DFT results

zircon-type ScPO4 [I41/amd, tetragonal]; HSE06+D3; heat of formation -3.13 eV atom⁻¹